First-principles data

Crystal	Symmetry	System	Theory	Remark	Result
monoclinic HfO2	P21/c	F on O's site next to F on O's site, charge -1, spin 1/2, on the O site with 3 Hf at a mean 2.08 Å and the O site with 3 Hf at a mean 2.08 Å, about C1 symmetry, nucleus: Hf with 6 O at 2.03 to 2.34 Å, 3.08 Å from the atom with the most spin	PBEsol on HSE06 geometries	hardly checked against measurements for such a metal; the orbital term is left out, and may be large; the isotropic part lacks core polarization	A_iso(¹⁷⁷Hf) 5.82 MHz; ¹⁷⁷Hf dipolar HFC A_dip (A∥ = A_iso + 2A_dip) 4.33 MHz
bare Ru(0001)	-	O atom (bonded to O, and to Ru of the surface) of intact adsorbed O2, coverage 0.99 per nm²	RPBE ΔSCF on r²SCAN+rVV10 geometries	not checked against measurements; at best metastable, as a reacted form is lower	O 1s BE shift from O with 2 bonded H neighbors in H2O vapor (WF of the adsorbate-free surface added) -4.69 eV